Simulation summary

crystal & space group & case & method & remark & result \\
\hline
TiSi & No. 62 & N$_\text{i}$, most stable site, N next to 4 Ti and 2 Si & r²SCAN & - & N LVM energy (lowest of 3 modes, fixed host) 23 meV; ħω_2 of N in the frozen host (ω$_{1}$ ≤ ω$_{2}$ ≤ ω$_{3}$) 47 meV; highest vibrational mode energy ħω of N (host atoms fixed) 85 meV \\
Pd & Fm-3m & N trapped at a vacancy, N next to 5 Pd & r²SCAN & run without spin, though r2SCAN would give the crystal moments & N LVM energy (lowest of 3 modes, fixed host) 60 meV; ħω_2 of N in the frozen host (ω$_{1}$ ≤ ω$_{2}$ ≤ ω$_{3}$) 60 meV; highest vibrational mode energy ħω of N (host atoms fixed) 60 meV \\
Ni$_{3}$Si & No. 221 & N interstitial migration, at the highest saddle for diffusion in three dimensions, N next to 1 Si and 3 Ni & r²SCAN & - & lower vibrational energy ħω of N perpendicular to the migration path (host atoms fixed) 81 meV; higher vibrational energy ħω of N perpendicular to the migration path (host atoms fixed) 98 meV \\
RhAl & Pm-3m & N migration by the interstitial mechanism, at the highest saddle for diffusion in three dimensions, N next to 2 Al and 2 Rh & r²SCAN & - & lower vibrational energy ħω of N perpendicular to the migration path (host atoms fixed) 75 meV; higher vibrational energy ħω of N perpendicular to the migration path (host atoms fixed) 91 meV \\
V & No. 229 & N–vacancy complex, N next to 5 V & r²SCAN & run without spin, though r2SCAN would give the crystal moments & N LVM energy (lowest of 3 modes, fixed host) 58 meV; ħω_2 of N in the frozen host (ω$_{1}$ ≤ ω$_{2}$ ≤ ω$_{3}$) 73 meV; highest vibrational mode energy ħω of N (host atoms fixed) 73 meV \\
Al$_{2}$Cu & No. 140 & N interstitial migration, at the highest saddle for diffusion along [001], N next to 5 Al & r²SCAN & - & lower vibrational energy ħω of N perpendicular to the migration path (host atoms fixed) 64 meV; higher vibrational energy ħω of N perpendicular to the migration path (host atoms fixed) 71 meV \\
TaC & No. 225 & N bound to the Ta vacancy, N next to 5 Ta, host C displaced off the lattice sites & r²SCAN & - & N LVM energy (lowest of 3 modes, fixed host) 57 meV; ħω_2 of N in the frozen host (ω$_{1}$ ≤ ω$_{2}$ ≤ ω$_{3}$) 57 meV; highest vibrational mode energy ħω of N (host atoms fixed) 59 meV \\
Rh & Fm-3m & N trapped at a vacancy, N next to 5 Rh & r²SCAN & - & N LVM energy (lowest of 3 modes, fixed host) 56 meV; ħω_2 of N in the frozen host (ω$_{1}$ ≤ ω$_{2}$ ≤ ω$_{3}$) 66 meV; highest vibrational mode energy ħω of N (host atoms fixed) 66 meV \\
Al & No. 225 & N–vacancy complex, N next to 4 Al & r²SCAN & - & N LVM energy (lowest of 3 modes, fixed host) 66 meV; ħω_2 of N in the frozen host (ω$_{1}$ ≤ ω$_{2}$ ≤ ω$_{3}$) 71 meV; highest vibrational mode energy ħω of N (host atoms fixed) 79 meV \\
Cu & No. 225 & N interstitial migration, at the highest saddle for diffusion in three dimensions, N next to 4 Cu & r²SCAN & - & lower vibrational energy ħω of N perpendicular to the migration path (host atoms fixed) 72 meV; higher vibrational energy ħω of N perpendicular to the migration path (host atoms fixed) 72 meV \\
Zr & No. 194 & N interstitial migration, at the highest saddle for diffusion in three dimensions, N next to 4 Zr & r²SCAN & - & lower vibrational energy ħω of N perpendicular to the migration path (host atoms fixed) 65 meV; higher vibrational energy ħω of N perpendicular to the migration path (host atoms fixed) 80 meV \\